Calculated properties

Compound	Space group	Case	Functional	Remark	Result
BaHf(PO4)2	P-3	-	r2SCAN	-	root-mean-square displacement of Ba along one axis at 0 K 0.043 Å; root-mean-square displacement of Hf along one axis at 0 K 0.030 Å; root-mean-square displacement of P along one axis at 0 K 0.040 Å; root-mean-square displacement of O along one axis at 0 K 0.063 Å
hexagonal GeNb₃O₆	P6₃/mcm	-	r2SCAN	has imaginary modes	phonon ω_min (imaginary modes negative) -120 cm-1
monoclinic LaScGe₂O₇	C2	p-type carriers	HSE06 + spin-orbit coupling	-	S (900 K, doping 1e+18 cm⁻³) 811 μV/K; S (900 K, doping 1e+19 cm⁻³) 613 μV/K; S (900 K, doping 1e+20 cm⁻³) 414 μV/K; S (900 K, doping 1e+21 cm⁻³) 219 μV/K
LaSF	P4/nmm	-	r2SCAN	-	centre of the most intense infrared absorption band 187 cm-1; highest infrared intensity among the vibrational modes 943 km/mol; total intensity of the IR-active modes 1440 km/mol; highest LO frequency of the IR-active modes 395 cm-1
Na2CdSnS4	I-4	electrons	r2SCAN + spin-orbit coupling	-	S (600 K, doping 1e+18 cm⁻³) -444 μV/K; S (600 K, doping 1e+19 cm⁻³) -251 μV/K; S (600 K, doping 1e+20 cm⁻³) -93 μV/K
orthorhombic BiAlO₃	Pmc2₁	at a temperature of 300 K	r2SCAN	-	3rd-order/2nd-order force ratio in percent for thermal displacements with classical statistics 13; 4ph percentage of the scattering rate of heat-carrying modes 18; percentage contribution of tunneling to thermal conductivity 11
cubic ordered AlSb₀.₂₅As₀.₇₅	P4̄3m	-	r2SCAN and r2SCAN+rVV10	-	total (electronic + ionic) dielectric constant 10.7
RbZnBe3F9	P-6c2	-	r2SCAN	-	αe 4.55; Eb (electron polaron) 236 meV; polaronic electron mass 2.0 m_e; average ħω_LO 48 meV
trigonal LaTiSbO₆	P312	-	r2SCAN	-	root-mean-square displacement of La along one axis at 0 K 0.037 Å; root-mean-square displacement of Ti along one axis at 0 K 0.041 Å; root-mean-square displacement of Sb along one axis at 0 K 0.031 Å; root-mean-square displacement of O along one axis at 0 K 0.057 Å
tetragonal Zr₂Pt₂InSb	I4̄2d	-	r2SCAN	-	maximum e33 over all directions 0.04 C/m2; maximum longitudinal piezoelectric strain coefficient 0.3 pC/N; maximum shear piezoelectric response d_shear 0.6 pC/N; abs(dh) 0.0 pC/N; longitudinal piezoelectric g constant maximised over direction 1.7 mV m/N; square of the maximum thickness-mode electromechanical coupling factor 0.0 %
Y2MgPtO6	P21/c	-	r2SCAN	-	highest LO frequency of the IR-active modes 699 cm-1
cubic ordered W₀.₈₇₅Mo₀.₁₂₅	Im3̄m	Mo 3d5/2 photoelectron line	HSE06	-	BE relative to EF 226.97 eV
rhombohedral Au₃SbS₃	R3c	-	r2SCAN + spin-orbit coupling	-	electrical conductivity per relaxation time σ/τ of the undoped material at 900 K 0.0012 ×10¹⁸ per Ω m s
BiSc3(BO3)4	R32	electrons	HSE06 + spin-orbit coupling	-	S (600 K, doping 1e+18 cm⁻³) -752 μV/K; S (600 K, doping 1e+19 cm⁻³) -554 μV/K; S (600 K, doping 1e+20 cm⁻³) -357 μV/K; S (600 K, doping 1e+21 cm⁻³) -163 μV/K
hexagonal ZrP	P63/mmc	-	r2SCAN	-	unscreened plasma frequency 3.2 eV; root mean square electron velocity on the Fermi surface 0.48 ×10⁶ m/s; electron–phonon coupling-weighted log-average phonon energy ħω_log 21 meV; root-mean-square phonon energy ħω_2 weighted by electron–phonon coupling 27 meV; electron-phonon coupling constant λ times mean square phonon energy 180 meV²; energy below which phonons contribute 50% of the EPC constant λ 20 meV
monoclinic LiCuO₂	C2/m	at a temperature of 300 K	r2SCAN	-	3rd-order/2nd-order force ratio in percent for thermal displacements with classical statistics 17; 4ph percentage of the scattering rate of heat-carrying modes 17; percentage contribution of tunneling to thermal conductivity 2